formula, symmetry, case, method, remark, result
HfIrAl2, Cmcm, -, PBEsol, -, elastic Debye temperature θD 325.9 K
Ba2Ir4CuSb3, P-4m2, -, PBEsol, -, calculated Eg 0.00 eV
Ti3Co2Au3, P-62m, "(10-10) surface, 5.9 Å film", r2SCAN, -, surface formation energy 2.44 J/m²
titanium trialuminide, Fmmm, -, r2SCAN+SOC, -, density of states within about 0.4 eV of the Fermi energy 0.429 states/eV per atom
magnesium indium selenide, I-4, "point defect Hg_{In} (site 1 of 2), 1-in-10 replacement", HSE06, -, calculated widest gap in the density of states around EF 1.905 eV; calculated gap between the highest occupied and lowest unoccupied levels 0.000 eV; total spin moment per cell 1 μB; maximum spin magnetic moment on a single atom 0.127 μB
Heusler TmAg2In, -, -, PBEsol, -, formation energy from the elements -0.34 eV atom⁻¹
Ir1 La2 Pd3 Sn4, C222, "point defect Zn_{Pd} (4-fold site), 1-in-9 replacement", GAM, doubtful: it includes the strain energy of another functional's geometry, ΔE_sub 1.01 eV
Nb1 Ni1 Rh1, Amm2, "(010) face, 7.2 Å thick", HSE06, -, calculated Eg 0.00 eV